With r2SCAN+rVV10, we obtain for orthorhombic Pt<sub>3</sub>Ge<sub>2</sub>(100) deposited on cubic CaF<sub>2</sub>(111) (remark: this method failed a lab check: work of separation) a work of separation of 0.482 J m-2. Calculations on Fm-3m Al(110) on Pnma BaH2(001), fit 3 with r2SCAN+rVV10 (remark: this method failed a lab check: work of separation) yield a work of separation of 0.758 J m-2. With r2SCAN+rVV10, we obtain for rhombohedral Ba<sub>2</sub>NF(0001) deposited on cubic SrTe(100) a work of separation of 0.895 J m-2, a shortest nearest-neighbor distance across the interface of 2.31 angstrom and an interface dipole barrier of -0.0227 eV. Calculations on P4/mbm Hf3Ge2(100) on Fm-3m ScB12(100) with r2SCAN+rVV10 yield a work of separation of 4.37 J m-2, a shortest nearest-neighbor distance across the interface of 2.12 angstrom and a contact potential across the interface of -1.62 eV. Calculations on tetragonal MoO<sub>2</sub>(100) deposited on tetragonal W<sub>2</sub>B(101), lattice match 2 with r2SCAN+rVV10 yield a work of separation of 3.07 J m-2, a shortest nearest-neighbor distance across the interface of 1.87 angstrom and a contact potential across the interface of 1.74 eV. Calculations on cubic Pt(100) deposited on tetragonal MnAl(001) with r2SCAN+rVV10 yield a work of separation of 6.61 J m-2, a shortest nearest-neighbor distance across the interface of 2.56 angstrom and a contact potential across the interface of 1.41 eV. With r2SCAN+rVV10, we obtain for Fm-3m NaH(100) on Fm-3m KCl(100) a work of separation of 0.191 J m-2, a shortest nearest-neighbor distance across the interface of 2.97 angstrom and an interface dipole barrier of 0.386 eV. Calculations on tetragonal BaMoO<sub>4</sub>(001) deposited on tetragonal AlGaAs<sub>2</sub>(001) [zincblende (100)] with r2SCAN+rVV10 yield a work of separation of 0.760 J m-2, a shortest nearest-neighbor distance across the interface of 2.10 angstrom and an interface dipole barrier of -1.56 eV. Calculations on tetragonal HfSiO<sub>4</sub>(101) deposited on tetragonal MgF<sub>2</sub>(110), lattice match 3 with r2SCAN+rVV10 yield a work of separation of 0.750 J m-2, a shortest nearest-neighbor distance across the interface of 2.08 angstrom and an interface dipole barrier of -0.770 eV. Calculations on cubic Ag(110) deposited on tetragonal Nb<sub>4</sub>O<sub>5</sub>(100) with r2SCAN+rVV10 yield a work of separation of 1.86 J m-2, a shortest nearest-neighbor distance across the interface of 2.62 angstrom and a contact potential across the interface of -0.0334 eV. Calculations on orthorhombic Pt<sub>2</sub>Ge<sub>3</sub>(100) deposited on W(110) [Im-3m] with r2SCAN+rVV10 yield a work of separation of 3.98 J m-2, a shortest nearest-neighbor distance across the interface of 2.48 angstrom and a contact potential across the interface of -0.246 eV. With r2SCAN+rVV10, we obtain for cubic Au(111) deposited on orthorhombic ZrGe(001), lattice match 2 a work of separation of 2.38 J m-2, a shortest nearest-neighbor distance across the interface of 2.54 angstrom and a contact potential across the interface of 1.47 eV. Calculations on cubic BAs(110) deposited on orthorhombic Ag<sub>3</sub>PS<sub>4</sub>(100), lattice match 2 with r2SCAN+rVV10 yield a work of separation of 0.673 J m-2, a shortest nearest-neighbor distance across the interface of 1.95 angstrom and an interface dipole barrier of 0.260 eV. With r2SCAN+rVV10, we obtain for I4/mmm In(101) on Pm-3m BaMoO3(111) a work of separation of 1.96 J m-2, a shortest nearest-neighbor distance across the interface of 2.85 angstrom and a contact potential across the interface of -0.0463 eV. Calculations on P-4m2 HgCdTe2(100) [zincblende (110)] on Fm-3m Na2S(110) with r2SCAN+rVV10 yield a work of separation of 0.792 J m-2, a shortest nearest-neighbor distance across the interface of 2.60 angstrom and an interface dipole barrier of 1.49 eV. Calculations on cubic Au(100) deposited on hexagonal LaZn<sub>5</sub>(10-10) with r2SCAN+rVV10 yield a work of separation of 2.96 J m-2, a shortest nearest-neighbor distance across the interface of 2.48 angstrom and a contact potential across the interface of 1.11 eV. With r2SCAN+rVV10, we obtain for a Bi(0001)/MoC(10−10) (tungsten carbide type) stack a work of separation of 1.00 J m-2, an effective work of adhesion min(W<sub>sep</sub>, 2γ_metal) of 0.622 J m-2, a contact angle of 0 degrees and an interfacial distance of 2.20 angstrom. Calculations on GaSe(0001) [P-6m2] deposited on tetragonal CoF<sub>2</sub>(100) with r2SCAN+rVV10 yield a work of separation of 0.253 J m-2, a shortest nearest-neighbor distance across the interface of 3.10 angstrom and an interface dipole barrier of -0.238 eV. With r2SCAN+rVV10, we obtain for rhombohedral MoS<sub>2</sub>(0001) deposited on tetragonal BiOCl(001) a work of separation of 0.260 J m-2, a shortest nearest-neighbor distance across the interface of 3.42 angstrom and an interface dipole barrier of 0.0658 eV. Calculations on Fm-3m Ar(100) on Pnma Sr2Ge(001) with r2SCAN+rVV10 yield a work of separation of 0.0961 J m-2, a shortest nearest-neighbor distance across the interface of 3.44 angstrom and an interface dipole barrier of -0.460 eV. With r2SCAN+rVV10, we obtain for tetragonal In(001) deposited on cubic ThTe(110) a work of separation of 1.50 J m-2, a shortest nearest-neighbor distance across the interface of 3.29 angstrom and a contact potential across the interface of 1.36 eV. Calculations on Pm-3m SrTiO3(110) on F-43m GaAs(110) with r2SCAN+rVV10 yield a work of separation of 1.21 J m-2, a shortest nearest-neighbor distance across the interface of 1.96 angstrom and an interface dipole barrier of -1.42 eV. With r2SCAN+rVV10, we obtain for Na(110) on Mo2C(110) (ζ-Fe2N structure) a work of separation of 1.43 J m-2, an effective work of adhesion min(W<sub>sep</sub>, 2γ_metal) of 0.526 J m-2, a contact angle of 0 degrees and an interfacial distance of 1.95 angstrom. With r2SCAN+rVV10, we obtain for Pbcm CaNb2O4(010) on I4/mmm RbAgO(101) a work of separation of 1.61 J m-2, a shortest nearest-neighbor distance across the interface of 2.24 angstrom and an interface dipole barrier of 0.314 eV.